Computed values

| compound | symmetry | case | theory | remark | result |
|---|---|---|---|---|---|
| CoAu5In4 | Cm | - | PBEsol+DMFT | - | largest local d moment surviving at long times in the paramagnet 0.559 μB; largest instantaneous d-shell magnetic moment 1.473 μB; mass enhancement m*/m 1.448 |
| Ti4Fe2As3 | Amm2 | - | PBEsol+DMFT | - | largest local d moment surviving at long times in the paramagnet 1.154 μB; largest instantaneous d-shell magnetic moment 1.998 μB; mass enhancement m*/m 2.506 |
| La2BiO2 | I4/mmm | Nb_La defect, substitution level 1/10 | PBEsol+DMFT | - | largest local d moment surviving at long times in the paramagnet 0.299 μB; largest instantaneous d-shell magnetic moment 1.493 μB |
| ordered Zr1.75Ti0.25O | P3m1 | - | PBEsol+DMFT | - | largest local d moment surviving at long times in the paramagnet 0.077 μB; largest instantaneous d-shell magnetic moment 1.473 μB; mass enhancement m*/m 1.036 |
| A15 Nb3Pt | Pm-3n | - | PBEsol+DMFT | - | largest local d moment surviving at long times in the paramagnet 0.136 μB; largest instantaneous d-shell magnetic moment 1.737 μB |
| Ta2NbGa2 | P4/mbm | (100) face, thickness t = 3.4 Å | PBEsol+DMFT | - | largest local d moment surviving at long times in the paramagnet 0.246 μB; largest instantaneous d-shell magnetic moment 1.756 μB; mass enhancement m*/m 1.077 |
| HfCrRuAl | F-43m | Ti substituting for Cr, 1 in 8 | PBEsol+DMFT | - | largest local d moment surviving at long times in the paramagnet 3.121 μB; largest instantaneous d-shell magnetic moment 3.412 μB |
| CuFeSb | P4/nmm | (100) surface, 9.6 Å film | PBEsol+DMFT | - | largest local d moment surviving at long times in the paramagnet 2.390 μB; largest instantaneous d-shell magnetic moment 2.622 μB |
| Fe7Al2 | P-3m1 | neutral V_Fe defect (next to 8 Fe), 36 atoms/cell | PBEsol+DMFT | - | largest local d moment surviving at long times in the paramagnet 2.222 μB; largest instantaneous d-shell magnetic moment 2.546 μB |
| ZrRuFeSn | F-43m | - | PBEsol+DMFT | - | largest local d moment surviving at long times in the paramagnet 0.175 μB; largest instantaneous d-shell magnetic moment 1.719 μB; mass enhancement m*/m 1.461 |
| ordered Ta0.5Nb0.5As2 | P1 | - | PBEsol+DMFT | - | largest local d moment surviving at long times in the paramagnet 0.049 μB; largest instantaneous d-shell magnetic moment 1.709 μB; mass enhancement m*/m 1.030 |
| LaCuCoP2 | I-4m2 | - | PBEsol+DMFT | - | largest local d moment surviving at long times in the paramagnet 0.210 μB; largest instantaneous d-shell magnetic moment 1.382 μB |
| MgSc3S | Pm-3m | Fe_Mg defect, substitution level 1/8 | PBEsol+DMFT | - | largest local d moment surviving at long times in the paramagnet 1.439 μB; largest instantaneous d-shell magnetic moment 2.281 μB |
| Hf5Co4Pd | P4/mmm | neutral V_Hf defect (site 3 of 3), 40 atoms/cell | PBEsol+DMFT | - | largest local d moment surviving at long times in the paramagnet 0.513 μB; largest instantaneous d-shell magnetic moment 1.511 μB |
| Li5CrCl8 | Cmmm | - | PBEsol+DMFT | - | largest local d moment surviving at long times in the paramagnet 3.067 μB; largest instantaneous d-shell magnetic moment 3.225 μB |
| Hf4FeIr3 | I4/mmm | - | PBEsol+DMFT | - | largest local d moment surviving at long times in the paramagnet 1.514 μB; largest instantaneous d-shell magnetic moment 2.089 μB |
| Ti4CuGaN2 | P-6m2 | Au_Cu defect, substitution level 1/4 | PBEsol+DMFT | - | largest local d moment surviving at long times in the paramagnet 0.108 μB; largest instantaneous d-shell magnetic moment 1.548 μB |
| FeZn2 | I41/amd | (001) face, thickness t = 10.9 Å | PBEsol+DMFT | - | largest local d moment surviving at long times in the paramagnet 1.827 μB; largest instantaneous d-shell magnetic moment 2.185 μB |
| A15 triniobium aluminide | - | Lu_Nb defect, 16.7% Lu doping | PBEsol+DMFT | - | largest local d moment surviving at long times in the paramagnet 0.179 μB; largest instantaneous d-shell magnetic moment 1.772 μB |
| Fe5Pt | R-3m | - | PBEsol+DMFT | not the ground state | largest local d moment surviving at long times in the paramagnet 2.667 μB; largest instantaneous d-shell magnetic moment 2.873 μB |
| PdNi4Cu4 | I4/mmm | (001) face, thickness t = 7.1 Å | PBEsol+DMFT | - | largest local d moment surviving at long times in the paramagnet 0.760 μB; largest instantaneous d-shell magnetic moment 1.028 μB; mass enhancement m*/m 5.408 |
| IrPdNi2Si2 | P4mm | - | PBEsol+DMFT | - | largest local d moment surviving at long times in the paramagnet 0.049 μB; largest instantaneous d-shell magnetic moment 0.958 μB |
| V8Al4CN3 | P-3m1 | Fe_Al defect (site 2 of 2), 25% Fe doping | PBEsol+DMFT | - | largest local d moment surviving at long times in the paramagnet 1.068 μB; largest instantaneous d-shell magnetic moment 2.145 μB |
| ScMnCo2C | P4/mmm | - | PBEsol+DMFT | - | largest local d moment surviving at long times in the paramagnet 1.288 μB; largest instantaneous d-shell magnetic moment 2.199 μB; mass enhancement m*/m 2.334 |